DFT results

Boltzmann equation in the hybrid HSE06, with Ta's mass set to 121.8 run on FePt2TaO8 in Immm, temperature: 300, mass of: Ta, mass: 121.8 (remark: without scattering by spins, k-mesh untested) finished: lattice thermal conductivity along b at 300 K by the Boltzmann equation in HSE06, with one element's mass changed = 22.52 W/(m K), lattice thermal conductivity along c at 300 K by the Boltzmann equation in HSE06, with one element's mass changed = 40.86 W/(m K)